formula  symmetry  case  method  remark  result
CH3 on Si(111) at −3% strain  -  -  Ours   (LDA)  counted from the hydrogen-terminated face  induced surface stress Δσs 0.131 N/m
tetragonal cesium iridium phosphide CsIr₂P₂  I4/mmm, tetragonal  -  r2SCAN+rVV10  -  enthalpy of formation -0.75 eV per atom
triclinic silver tin fluoride AgSnF₇  P1̄, triclinic  (001) facet  band alignment in G0W0 (on r2SCAN's bands)  -  G₀W₀ ionisation potential (IP) 11.58 eV; E_vac − E_CBM (G0W0, most stable face) 7.09 eV
GaSe, doped with 10^17.5 cm⁻³ Zn, grown at 700 °C with anion share 1  -  -  Ours   (r2SCAN)  -  log10 of the free hole concentration p in cm⁻³ 16.94; thermal ionisation energy of the acceptor 0.149 eV; compensating charge density (log10 of the value in cm⁻³) 12.74; thermodynamic supersaturation -0.0812 eV